Calculated properties

| crystal | symmetry | system | theory | result | observed |
|---|---|---|---|---|---|
| YBiCr2O6 | R3 | - | GGA-PBE | cell volume per atom 12.7 A^3/atom | - |
| hexagonal La3In | P6_3/mmc | -2.4% (10-10) biaxial strain | GGA-PBEsol | computed energy gap 0.00 eV | unstrained La3In (Pm-3m): band gap = 0 eV (a metal, no gap) |